DFT (PBEsol) gives Li4RhH4 (space group I4/m) a net magnetic moment of 0.0 μB per atom.
r2SCAN meta-GGA gives Ti2Al2Gd4Ca2NaKO16 (space group Cmm2, no. 35) a density of 5.65 g/cm³, an energy above competing phases of 24 meV/atom and a cohesive energy of 6.35 eV/atom.
r2SCAN+rVV10 predicts that HgMo2Te4 (space group P-3m1) has a formation energy of -0.2 eV per atom.
a learned potential, on slabs that it relaxed and DFT didn't gives TiSn2O4 (space group P42/mbc) a mean surface energy of the equilibrium shape, from slabs that a learned potential relaxed and DFT didn't of 0.53 J/m², a share of the equilibrium shape on its main form of face, from slabs that a learned potential relaxed and DFT didn't of 45 %, a flatness of the equilibrium shape, from slabs that a learned potential relaxed and DFT didn't of 1, an elongation of the equilibrium shape, from slabs that a learned potential relaxed and DFT didn't of 2.21 and a sphericity of the equilibrium shape, from slabs that a learned potential relaxed and DFT didn't of 0.87.
r2SCAN meta-GGA gives Y12O12C4N8TeSe (space group P-3m1, no. 164) an electronic permittivity by r2SCAN of 4.36.
r2SCAN+rVV10 gives LaCsTe2 (space group Pmmn, no. 59) a formation energy of -1.7 eV per atom.
r2SCAN meta-GGA predicts that the Zr12Au4C9Bi6(001) surface (space group P1, no. 1) has an adsorption energy of F by r2SCAN of 0.08 eV.
r2SCAN+rVV10 gives the (001) surface of CaB2O4 (space group Pbcn) a semilocal ionisation energy of 6.49 eV and a semilocal electron affinity of 0.52 eV.
r2SCAN meta-GGA predicts that Pt9Pd4Hf2 (space group I4/m, no. 87) has a volume of 16 Å³ per atom.
r2SCANh gives Ag32O16N15S8Cl (space group P1) a net magnetic moment of 0.0 μB per atom.
r2SCAN meta-GGA gives the TaPaC2(112) surface (space group Pnma, no. 62) a work function of 3.9 eV.
r2SCAN meta-GGA predicts that B2 NiGa (space group Pm-3m) has a density of 8.95 g/cm³, an energy above competing phases of 46 meV/atom, a cohesive energy of 4.09 eV/atom and a states at Fermi level of 0.40 per eV per atom.
r2SCAN meta-GGA predicts that Pt3Ge2 (space group Pnma) has a volume of 17 Å³ per atom.
r2SCAN+U predicts that Li3Zn2FeO6 (space group C2/m) has a shear modulus of 60 GPa and a Young's modulus of 154 GPa.
r2SCAN meta-GGA gives CaCdAsO5H (space group C2/c, no. 15) a net magnetic moment of 0.0 μB per atom.
r2SCAN meta-GGA gives RbAsSe2 (space group P21/c) a formation energy of -0.7 eV per atom.